Eu2GeS4 [P21]
functional: r2SCAN+rVV10
ρ: 5.00 g/cm^3
energy above the lowest-energy combination of other phases: 7 meV per atom
cohesive energy E_c: 4.64 eV atom⁻¹
measured: density = 4.889 g/cm³ (α, monoclinic, 298 K, calculated from X-ray cell)

Lu₃TlB [Pm3̄m, #221]
functional: r²SCAN
ρ: 10.55 g/cm^3
cohesive energy E_c: 4.60 eV atom⁻¹
density of states at the Fermi level: 0.755 per eV per atom

Sr2CrOsO6 [R-3]
functional: PBE+U
ρ: 6.99 g/cm^3

Y₄Ir₃ [I4̄3d, #220]
functional: PBE
ρ: 9.74 g/cm^3
energy above the lowest-energy combination of other phases: 67 meV per atom
cohesive energy E_c: 6.25 eV atom⁻¹
density of states at the Fermi level: 0.48 per eV per atom